First-principles data

According to r2SCAN+rVV10 and r2SCAN, NaLuCl4 (space group Pbcn) has a Fröhlich coupling constant α for electrons of 7.84.
At the r2SCAN+rVV10 and r2SCAN level, Ba2CdTe3 (space group Pnma) shows a Fröhlich coupling constant α for electrons of 1.52, a polaronic binding energy of a conduction electron of 26 meV and an effective mass of the electron polaron of 0.59 m_e.